DFT results

Task: estimate the PBEsol result for the band of the symmetric C-H stretch of CH2 bonded to two C (mixed with the symmetric C-H stretch of CH3 bonded to C; one mode per cell) at the reacting site before the step O-H* + O-Si(nPr)Cl2* → (O)2Si(nPr)Cl* + HCl (earlier: Si(nPr)Cl3 binds at O-H and loses Cl as HCl) on amorphous SiO2 with 4.1 OH per nm² (1.5 nm² cell) (remark: not checked against measurements; one small patch, and a learned potential made the glass; rough, from few k-points).
Answer: infrared band strength per cell, summed over the two in-plane axes 7.3 km/mol